Q: What does DFT (r2SCAN) give for the (010) facet of CoCu4Al5 in #12 (film thickness 6.0 Å)?
A: The WF is 4.7 eV.

Q: What does DFT (r2SCAN) give for the (100) facet of ScRuPtSn in #119 (film thickness 6.4 Å)?
A: The average nearest-neighbor distance ⟨d_NN⟩ is 2.673 angstrom, the film thickness measured between the outermost atomic centers is 4.892 angstrom and the shortest interatomic contact is 2.561 angstrom.

Task: estimate the DFT (LDA) result for Cl on the O site (ClO) (site 4 of 5) in Na2H4NiSe2O10 in #2 (substitution level 1/20).
Answer: net μ_spin per cell 5 Bohr magnetons and largest local magnetic moment (spin contribution) 1.592 Bohr magnetons

Task: estimate the PET-OMat-S (machine-learned potential) result for the (110) surface of Ru2CoCuAl4 in P4mm (4.2 Å film).
Answer: surface energy σ 1.9 J m-2